DFT results

crystal & symmetry & system & method & result \\
\hline
triclinic Li$_{2}$Pt$_{2}$La$_{4}$In$_{7}$Mg & P1 & -1.5% isotropic strain within the (001) plane & DFT-HSE06 & electronic density of states near the Fermi level (within about 0.4 eV) 0.505 states/eV per atom \\
tetragonal InPd$_{2}$Hf & P4/mmm & -0.8% isotropic strain within the (001) plane & MACE-MPA-0 (machine-learned potential) & volume per atom 18.4 Å^3/atom \\
orthorhombic ZrHfO$_{4}$ & Cmmm & strained +1.5% in shear between [100] and [001] & DFT-HSE06 & calculated min. direct gap 5.331 eV; hole effective mass m$_{h}$* harmonically averaged over directions 1.849 m_e; strain-induced change in total energy 0.989 meV atom⁻¹; τ 1.676 GPa \\
InBiS2 & R-3m & - & HSEsol & calculated electronic band gap 0.00 eV \\